DFT (PBEsol) run on SnSi6C7 (R3m, rhombohedral) finished: a-axis lattice constant = 3.149 Å, c = 54.29 Å, crystallographic density D_x = 3.968 g/cm³, average nearest-neighbor distance ⟨d_NN⟩ = 1.895 Å, minimum first-shell distance around Si = 1.841 Å, maximum first-shell Si–neighbour separation r_max = 1.922 Å